Computed values

MACE-MPA-0 (machine-learned potential) gives intermetallic SrHfPd2Al (space group I-4m2, No. 119) a stiffness matrix element C44 of 26.96 GPa, a VRH Poisson's ratio of 0.333, a longitudinal sound speed in the polycrystalline material of 3.651 km/s, a polycrystalline shear wave velocity of 1.828 km/s and a Debye temperature ΘD from the average sound velocity of 218.1 K.
MACE-MPA-0 (machine-learned potential) gives lutetium rhodium germanide (Lu2Rh3Ge) (space group R-3m, No. 166) a stiffness matrix element C44 of 39.72 GPa, a VRH Poisson's ratio of 0.331, a longitudinal sound speed in the polycrystalline material of 4.372 km/s, a polycrystalline shear wave velocity of 2.196 km/s and a Debye temperature ΘD from the average sound velocity of 282.7 K.
PET-OMat-S (machine-learned potential) predicts that NiAgAl2 (space group R3m) has a stiffness matrix element C44 of 42.11 GPa, a VRH Poisson's ratio of 0.332, a longitudinal sound speed in the polycrystalline material of 5.061 km/s, a polycrystalline shear wave velocity of 2.537 km/s and a Debye temperature ΘD from the average sound velocity of 343.4 K.
DFT-PBEsol gives Al3Ga3P2Sb4 (space group P3m1, No. 156) a stiffness matrix element C44 of 26.41 GPa, a VRH Poisson's ratio of 0.271, a hardness (Vickers, empirical estimate) of 4.858 GPa, a longitudinal sound speed in the polycrystalline material of 4.772 km/s, a polycrystalline shear wave velocity of 2.675 km/s and a Debye temperature ΘD from the average sound velocity of 299.9 K.